Simulation summary

LAK on r2SCAN geometries run on amorphous InGaZnO4, O atom (bonded to 2 In and 1 Ga; 2.56 Å from the defect) at interstitial H (charge +1; as a hydroxyl; nearest metals Ga at 2.6 Å, In at 2.7 Å, In at 2.7 Å, Ga at 3.0 Å and Zn at 3.4 Å) (remark: such values missed their lab check; a learned potential made the glass; includes a lasting rearrangement of the glass) finished: nuclear quadrupole coupling constant C_Q of ¹⁷O = 3.91 MHz
ωB97M-V/SMD//B3LYP-D4 run on the second transition state in the aqueous cleavage of the Si-N bond of Si(NH2)F2-NHSiH3 (a cluster model of silicon nitride) by HF2⁻ with NH4⁺, 3 further explicit waters, etchant at 1 mol/L, its parts already together, associative path; at this point: H transfer finished: Si–N(leaving group) Wiberg bond index = 0.80, charge of the central Si in Knizia's intrinsic atomic orbital scheme = 1.93 e, net atomic charge of the leaving N from IAO population analysis = -1.19 e
ωB97X-D3(BJ) run on gaseous MoCl(NCMe)2⁺, quintet, rearranged, cation of: bis(acetonitrile)chloromolybdenum finished: Hirshfeld charge of the molybdenum atom = 0.63 e, Hirshfeld charge of the chlorine atom = -0.23 e, Hirshfeld spin population ρ_spin(Mo) = 3.50, Hirshfeld spin population ρ_spin(Cl) = 0.16
r2SCAN+rVV10 run on O/Ir(100) with 3.4 O atoms nm⁻² adsorbed on the originally clean surface, lateral cell area of 1.18 nm² (remark: from a provisional projection) finished: initial mean ICOHP of intact Ir–Ir backbonds, surface Ir later bonded to 1 added O = -1.62 eV, avg. ICOHP (Ir–Ir back bonds, intact), after modification, surface Ir bound to 1 added O = -1.45 eV
GGA-PBEsol run on zinc-blende SiC, vanadium-on-carbon substitution, defect charge +1, spin moment 2 μB, off-center V in a vacancy-interstitial-like configuration (remark: sensitive to a small gap between the defect's levels) finished: smallest eigenvalue of the on-site force-constant matrix of V = 11.9 eV/Å², on-site force constant of V along the intermediate principal axis = 30.0 eV/Å², on-site spring constant k_max of vanadium in the direction of greatest stiffness = 30.5 eV/Å²
a mean-field microkinetic model on optB88-vdW//rev-vdW-DF2 (worse than guessing on published processes) run on thermal ALD of TiSi on Si-terminated TiSi(210) (axes b < c < a) from TiBr4, then SiH2I2, doses: 10 Pa for 2 s then 100 Pa for 10 s, with 5 s purges (remark: this model missed its lab check; some by-products' volatility is assumed; no growth of TiSi; that may be false, as this functional puts deposition too far uphill) finished: net Si gain per ALD cycle at a substrate temperature of 100 °C = 0.00 atoms/nm², net Ti gain per ALD cycle at a substrate temperature of 100 °C = 0.00 atoms/nm², net Si gain per ALD cycle at a substrate temperature of 200 °C = 0.00 atoms/nm², net Ti gain per ALD cycle at a substrate temperature of 200 °C = 0.00 atoms/nm², net Si gain per ALD cycle at a substrate temperature of 300 °C = 0.00 atoms/nm², net Ti gain per ALD cycle at a substrate temperature of 300 °C = 0.00 atoms/nm²
r2SCAN meta-GGA run on Mo at the Σ5 (210)[001] symmetric tilt grain boundary in bcc W, substituting for W, 1.11 solute atoms per nm² finished: shortest Mo–W interatomic distance = 2.50 Å, Bader-analysis charge state of the molybdenum solute (negative = electrons gained) = 0.07 e, solute-induced expansion normal to the boundary (relative to the clean boundary) = 0.00 Å
rev-vdW-DF2 run on amorphous HfO2 with 6.7 OH per nm², band of the bend of OH bonded to two Hf (mixed with the bend of OH bonded to Hf and Mo; the 3rd highest in wavenumber of 4 such; one mode per cell) at the reacting site after the step O-H* + MoO2Cl2 → O-MoO2Cl* + HCl, 1.2 nm² cell (remark: not checked against measurements; one small patch, and a learned potential made the glass; the product may have lower forms) finished: IR intensity per cell from the dynamic dipole normal to the surface = 1.9 km/mol